First-principles data

1. Mg$_{3}$[BPO$_{4}$(OH)$_{3}$]$_{2}$·6H$_{2}$O (#2): r2SCAN+rVV10 ΔH$_{f}$ -1.80 eV atom⁻¹
2. Sr$_{2}$Ir$_{2}$GaSi (#99): DFT-r2SCAN (remark: metallic, and in good metals electrons carry most of the heat) electronic thermal conductivity from the Wiedemann–Franz law at 300 K 21 W/m-K, B/G 1.23, P-wave velocity V$_{P}$ 3.54 km s⁻¹, transverse elastic wave velocity v$_{t}$ 2.21 km s⁻¹, average sound speed v$_{avg}$ 2.43 km s⁻¹, Θ$_{D}$ 254 K, κ$_{ph}$,min 0.54 W/m-K
3. PdPtGa$_{2}$ (#4): DFT-r2SCAN single-crystal elastic constant C11 253 GPa, single-crystal elastic constant C12 126 GPa, single-crystal elastic constant C13 123 GPa, single-crystal elastic constant C22 249 GPa, single-crystal elastic constant C23 124 GPa, single-crystal elastic constant C33 252 GPa
4. C22H16N2 (P-1): r2SCAN with spin–orbit coupling spin-orbit-induced spin splitting in the valence band 0.00 meV, VB spin-splitting coefficient α 0.00 eV Å, conduction band spin-splitting energy 0.00 meV, SOC-induced spin-splitting parameter α (conduction band) 0.00 eV Å
5. Cs2SnBr2F4 (I4/mmm): r2SCAN+rVV10 shifted to the HSE06 gap photon energy hν at the 1 per micron onset of direct absorption 5.25 eV, theoretical onset energy in excess of the band gap E$_{g}$ 0.40 eV, photon energy hν at the 10 per micron onset of direct absorption 5.75 eV, direct absorption coefficient at 589 nm 0.00 per μm, ideal solar conversion efficiency of a 0.5 micron thick PV cell without phonon-assisted absorption 0.0 %
6. Cs2AgCaCl6 (P4/mmm): r2SCAN+rVV10 V/N 28.9 Å3/atom
7. AgGaI4 (I-4): r2SCAN+rVV10 nearest-neighbour Ga–I distance 2.57 angstrom, nearest-neighbour Ag–I distance 2.82 angstrom
8. Mn$_{2}$Pd$_{3}$Ag (#123): DFT-r2SCAN zz component of the Mn electric-field-gradient tensor in its principal axis system -1.45 ×10²¹ V/m², Mn quadrupolar asymmetry parameter η$_{Q}$ 0.00, magnitude of e²qQ/h at the Mn site 11.6 MHz, highest pure quadrupole resonance frequency of manganese 3.47 MHz, zz component of the Ag electric-field-gradient tensor in its principal axis system -1.08 ×10²¹ V/m², Ag quadrupolar asymmetry parameter η$_{Q}$ 0.00
9. BaSiTeO$_{6}$ (#163): DFT-r2SCAN nearest-neighbour Si–O distance 1.81 angstrom, nearest-neighbour Te–O distance 1.93 angstrom, nearest-neighbour Ba–O distance 2.69 angstrom
10. BiAm$_{3}$Sn$_{4}$O$_{14}$ (#166): DFT-r2SCAN electron effective mass in the ab plane 10 m₀, electron m* (∥ c) 4.1 m₀
11. La$_{3}$ReO$_{6}$Cl$_{3}$ (#176): DFT-r2SCAN V/N 16.2 Å3/atom
12. Tl$_{4}$Dy$_{3}$YS$_{8}$ (#166): r2SCAN+rVV10 conduction-band effective mass 1.00 m₀
13. Zr$_{5}$TaRu$_{6}$ (#71): DFT-r2SCAN average Zr Bader charge 1.55 e, average Ta Bader charge 1.13 e, average Ru Bader charge -1.48 e
14. HfRh$_{4}$Ga$_{3}$ (#123): DFT-r2SCAN bare Drude plasma energy 4.23 eV, lowest unscreened intraband plasma energy over electric-field directions 3.36 eV, lowest plasmon energy 18.87 eV, total solar absorptance of an opaque surface 49 %, visible light transmission (VLT) through a 10 nm film 25 %, spectral extent of optical hyperbolicity 0.00 eV
15. La$_{2}$Ce$_{2}$O$_{5}$Se$_{2}$ (#139): r2SCAN shifted to the HSE06 gap ordinary refractive index at 589 nm 2.68, n$_{c}$(589 nm) 3.43
16. Cu$_{5}$Ag (#65): DFT-r2SCAN avg. Bader vol. (Cu) 11.8 Å³, avg. Bader vol. (Ag) 15.5 Å³